First-principles data

rev-vdW-DF2 predicts that SO2 on Ru(0001) bearing a (2×2) quarter layer of O at hcp sites (molecular adsorption, coverage 0.99 nm⁻²) has a shortest bond length between an S atom of the adsorbate and an Ru atom of the surface of 2.30 Å.